At the DFT (PBEsol) level, Hf5Nb3C8 (P4mm) shows an atomic volume of 12 Å³ per atom.
According to DFT (r2SCAN), GaAl6As5Sb2 (R3m) (-1.6% biaxial strain in the (0001) plane) has a calculated direct band gap of 0.582 eV.